Computed values

## cubic Bi15RuLa32Sb15Te in Pm-3m, no. 221
r2SCAN+rVV10 results
crystal density: 7.09 g cm⁻³
E_coh per atom: 4.88 eV atom⁻¹
N(EF): 0.049 per eV per atom

## orthorhombic Pt3B in P2221, no. 17
r2SCAN results
crystal density: 17.95 g cm⁻³
energy relative to competing phases: -21 meV/atom
E_coh per atom: 6.02 eV atom⁻¹
N(EF): 0.46 per eV per atom

## anatase HfO2
r2SCAN results
crystal density: 8.32 g cm⁻³
E_coh per atom: 7.78 eV atom⁻¹
experimental value: HfO2 (monoclinic, P21/c): cohesive energy = 7.6959 eV per atom (0 K); HfO2 (tetragonal, P42/nmc): density = 10 g/cm³

## Cs2TlYI6 in P21/c
r2SCAN+rVV10 results
crystal density: 4.67 g cm⁻³
energy relative to competing phases: 19 meV/atom
E_coh per atom: 3.23 eV atom⁻¹

## Nb3Ga in P4/mmm
r2SCAN results
crystal density: 8.39 g cm⁻³
energy relative to competing phases: 72 meV/atom
E_coh per atom: 5.74 eV atom⁻¹
N(EF): 0.68 per eV per atom

## hexagonal ZnAuZr in P63/mmc, no. 194
r2SCAN results
crystal density: 11.17 g cm⁻³
energy relative to competing phases: -11 meV/atom
E_coh per atom: 4.04 eV atom⁻¹
N(EF): 0.46 per eV per atom

## rhombohedral ZnHg3TeS3 in R3m, no. 160
r2SCAN results
crystal density: 7.00 g cm⁻³
energy relative to competing phases: 78 meV/atom
E_coh per atom: 2.09 eV atom⁻¹

## tetragonal RuHf31O64 in P-42m, no. 111
r2SCAN results
crystal density: 10.44 g cm⁻³
energy relative to competing phases: 64 meV/atom
E_coh per atom: 7.67 eV atom⁻¹

## monoclinic Ag3LiO4 in P21/c, no. 14
r2SCAN results
crystal density: 6.60 g cm⁻³
energy relative to competing phases: 15 meV/atom
E_coh per atom: 3.21 eV atom⁻¹

## trigonal BeZnSe2 in P3m1, no. 156
r2SCAN results
crystal density: 4.83 g cm⁻³
energy relative to competing phases: 48 meV/atom
E_coh per atom: 3.43 eV atom⁻¹

## rhombohedral La3SbN in R-3m, no. 166
r2SCAN results
crystal density: 6.98 g cm⁻³
energy relative to competing phases: 37 meV/atom
E_coh per atom: 5.06 eV atom⁻¹
N(EF): 0.71 per eV per atom

## triclinic TiNi7Y7LiF40 in P1, no. 1
r2SCAN+U results
crystal density: 3.85 g cm⁻³
energy relative to competing phases: 109 meV/atom